First-principles data

At the r2SCAN+rVV10 level, single Cs atom on freestanding 1H-MoSe$_{2}$ monolayer with an Se divacancy formed by removing the top and bottom Se atoms of one column (remark: not checked against measurements; assumes that the spin changes freely) shows a cross-layer diffusion barrier starting at the landing site of 5.40 eV. At the RPBE on r2SCAN+rVV10 geometries level, one lithium atom on an unsupported 1T-PtSe$_{2}$ monolayer with two selenium vacancies, one on each side, at the closest possible distance (remark: not checked against measurements; may not be converged) shows a cross-layer diffusion barrier starting at the landing site of 0.99 eV. According to rev-vdW-DF2 on r2SCAN+rVV10 geometries, one Ca atom on free-standing monolayer h-BN with a four-atom hole (one B and its three neighbours) (remark: not checked against measurements; leaving the opening costs more) has a cross-layer diffusion barrier starting at the landing site of 0.42 eV. At the r2SCAN+rVV10 on rev-vdW-DF2 geometries level, single Ta atom on freestanding 1H-TaS$_{2}$ monolayer with an S divacancy formed by removing the top and bottom S atoms of one column (remark: not checked against measurements; noisy, as this method makes the sheet falsely magnetic) shows a cross-layer diffusion barrier starting at the landing site of 2.20 eV.